DFT results

Calculations on nitrogen diffusing interstitially in cubic Mo3Si (trimolybdenum silicide) (Pm-3n, cubic) with RPBE on rescaled r2SCAN geometries (remark: not checked against measurements) yield an activation barrier for 3D migration neglecting zero-point vibrational energy of 0.65 eV and an activation energy for three-dimensional migration including r2SCAN zero-point energy of 0.62 eV.